Nb-substituted α-Ga2O3 (R-3c) ([Nb] = 1.3×10²¹ cm⁻³, 3.12% of Ga sites), periodically repeated neutral dopants, lattice constants fixed at the undoped r2SCAN values, no SOC / LAK on r2SCAN geometries (remark: not checked against measurements) / share of the conduction band edge on Nb: 0.4 % / spin splitting of the conduction band edge (minority minus majority): 0.020 eV